DFT results

rutile GeO2 (P42/mnm), Au substituting for Ge, 1 in 8
functional: r²SCAN+rVV10
substitution energy E_sub: 7.15 eV

intermetallic CaZnPb, film with its surfaces parallel to the (10-10) planes, about 12 Å thick, with gallium in place of the outermost zinc
functional: r²SCAN
density of states N(E) averaged over approximately E_F ± 0.2 eV: 0.531 states/eV per atom

intermetallic YIrZn4 (F-43m, no. 216), neutral Ir monovacancy, supercell size: 24 atoms
functional: TM
maximum spin magnetic moment on a single atom: 0.069 μB

HfVO4 (C2/m), N substituting for O (site 1 of 4), 1 in 24
functional: HSE06
remark: doubtful
calculated maximum gap around the Fermi energy: 3.017 eV

BiSbTe3 (R3m, no. 160), free-standing 2D crystal, 1-layer slab
functional: LDA (VWN)
calculated smallest direct gap: 1.000 eV

full-Heusler MnCo2Sn, Pt substitutional on Sn, site fraction 1/8
functional: MS-B86bl
density of states N(E) averaged over approximately E_F ± 0.4 eV: 0.478 states/eV per atom
spin polarization around the Fermi energy: 16.80 %
total spin moment m_s of the cell: 45.37 μB
maximum spin magnetic moment on a single atom: 3.405 μB

indium gallium arsenide (In2GaAs3) (Cmc21, no. 36), (100) slab, thickness t = 12.3 Å
functional: PBEsol
EA: 4.15 eV

In6Ga4As5P3Sb2 (Cm)
functional: SevenNet-l3i5+D3(BJ) (machine-learned potential)
K_0: 56 GPa

intermetallic Fe4PtPd2Ni3 (P4mm, no. 99), Cr substitutional on Fe (site 4 of 4), 12.5% Cr doping
functional: r²SCAN
unit-cell parameter a: 2.665 angstrom
c: 17.91 angstrom
average distance from the impurity site to the 12 nearest atoms: 2.561 angstrom
change in average atomic volume: 0.731 %

intermetallic Nb3Mo5 (Im-3m, no. 229), Ti substitutional on Nb, site fraction 1/12
functional: HSE06
density of states N(E) averaged over approximately E_F ± 0.4 eV: 0.498 states/eV per atom

intermetallic PtAuGa2 (P-3m1, no. 164), Si substitutional on Ga, 5.56% Si doping
functional: r²SCAN
unit-cell parameter a: 3.909 angstrom
c: 5.388 angstrom
average distance from the impurity site to the 6 nearest atoms: 2.519 angstrom
change in average atomic volume: -0.344 %

intermetallic VMo2 (I4/mmm, no. 139), (001) slab, thickness t = 9.2 Å
functional: MVS
WF: 3.98 eV